Computed values

At the HSE06@PBE level, a nanosheet of ordered InTe0.25Se0.25S0.5 (ΔL/L_0 = +2% along the in-plane direction orthogonal to a shortest lattice vector, other dimensions clamped) (remark: doubtful) shows a CBM depth below vacuum of 4.35 eV.
At the AM05 level, a nanosheet of Zr3Cl4F2 (+1.5% in-plane uniaxial strain perpendicular to the shortest lattice vector) shows a CBM depth below vacuum of 2.88 eV.
According to HSE06@PBE, a nanosheet of In2GaSb3S9 (remark: doubtful) has a CBM depth below vacuum of 4.30 eV.
According to r²SCAN, a nanosheet of ordered InSe0.5S0.5 (remark: doubtful) has a CBM depth below vacuum of 4.42 eV.
At the HSE level, a sheet of WSSe (-0.75% biaxial strain in its plane) (remark: doubtful) shows a CBM depth below vacuum of 3.78 eV.
At the SCAN level, a nanosheet of BiSbSe3 (in-plane ε_xx = ε_yy = +3%) shows a CBM depth below vacuum of 5.51 eV.
At the PBE+SOC level, a nanosheet of vanadium rhenium sulfide (VReS4) shows a CBM depth below vacuum of 4.44 eV.
At the HSE06@PBE level, a sheet of ZrSSe (-1.5% biaxial strain in its plane) shows a CBM depth below vacuum of 4.73 eV.